Within r2SCAN on HSE06 geometries, the (v_O–Si_Al) defect complex in θ-alumina [C2/m] (charge 0, spin 1/2, on the Al site with 4 O at a mean 1.77 Å and the O site with 3 Al at a mean 1.79 Å, about C1 symmetry, nucleus: O with 3 Al at 1.75 to 1.88 Å, 1.87 Å from the atom with the most spin) is found to have a quadrupole coupling eQVzz/h of ¹⁷O of 2.54 MHz and a net spin on the atom (in its Voronoi cell) of 0.053 electrons.
Within PBEsol on HSE06 geometries, the (W_Hf–Sc_Hf) defect complex in baddeleyite-type hafnium oxide (charge +2, spin 1/2, about C1 symmetry, nucleus: O with 3 Hf at 2.04 to 2.18 Å, 2.74 Å from the atom with the most spin) (remark: the sign means little, as η is near 1) is found to have a quadrupole coupling eQVzz/h of ¹⁷O of -1.37 MHz.
The (H_i–F_O) defect complex in hafnon (hafnium silicate) (charge -1, spin 1/2, about C1 symmetry, nucleus: O with 1 Si at 1.61 Å and 2 Hf at 2.20 Å, 2.2 Å from the atom with the most spin) was studied in DD-PBE0 on HSE06 geometries (remark: this charge is never the stable one; the sign means little, as η is near 1), where its quadrupole coupling eQVzz/h of ¹⁷O equals 2.78 MHz.
Si on Zr's site next to Ti on Zr's site in monoclinic ZrO2 [P21/c] (charge +1, spin 1/2, about C1 symmetry, nucleus: O with 3 Zr at 2.03 to 2.21 Å, 2.79 Å from the atom with the most spin) was studied in r2SCAN on HSE06 geometries (remark: a lower, rearranged state exists), where its quadrupole coupling eQVzz/h of ¹⁷O equals -0.46 MHz and its net spin on the atom (in its Voronoi cell) equals 0.030 electrons.